Within HSE06-D3//r2SCAN+rVV10, AlH3(NEtMe2) adsorbed on α-cristobalite SiO2(101) with 4.9 single silanols per nm² (molecularly adsorbed at 0.61 per nm²) (remark: the same calculation in r2SCAN+rVV10 missed its lab check) is found to have an adsorption energy E<sub>ads</sub> (negative = exothermic) of -0.90 eV.
Within r2SCAN+rVV10, Si<sub>2</sub>H<sub>6</sub> on F-terminated monoclinic HfO<sub>2</sub>(-111), 18.3 F per nm² (molecularly adsorbed at 0.76 per nm²) (remark: not checked against measurements; the surface is metastable, as it has a lower form) is found to have an adsorption energy E<sub>ads</sub> (negative = exothermic) of -0.43 eV.
Within HSE06-D3//r2SCAN+rVV10, Mo(CO)6 on a clean silicon (100) surface, p(2×2) reconstruction with asymmetric (buckled) dimers (molecular adsorption, coverage 0.85 nm⁻²) (remark: the same calculation in r2SCAN+rVV10 missed its lab check; at best metastable, as a reacted form is lower in r2SCAN+rVV10) is found to have an adsorption energy E<sub>ads</sub> (negative = exothermic) of -0.69 eV.
Within rev-vdW-DF2//r2SCAN+rVV10, CF<sub>3</sub>COOH on the hydroxylated (0001) face of alpha-phase Al<sub>2</sub>O<sub>3</sub> bearing 15.3 bridging OH nm⁻² (molecularly adsorbed at 0.73 per nm²) (remark: not checked against measurements; partly dissociated, with a bond stretched by over 18%) is found to have an adsorption energy E<sub>ads</sub> (negative = exothermic) of -1.11 eV.
Within r2SCAN+rVV10//rev-vdW-DF2, C2H6 adsorbed on Ru(10-15) (remark: the same calculation in rev-vdW-DF2 missed its lab check) is found to have an E<sub>ads</sub> (negative if bound) of -0.65 eV and a formation energy with CH<sub>4</sub>(g) and H<sub>2</sub>(g) as reference states of 0.15 eV.